Within DFT-PBEsol, Zr diffusion along the coincidence interface of Cu(111) with C-terminated 3C-SiC(-1-1-1) (13:9 surface unit cells, twist angle 13.9°, in-plane strain in SiC of -1.4% and -1.4%) (remark: the same calculation in r2SCAN missed its lab check; an idealized interface) is found to have an energy of the substitutional Zr above the most stable state of Zr there of 0.00 eV and an energy of the pair of substitutional Zr and a vacancy on Cu sites above the most stable state of Zr there of 0.20 eV.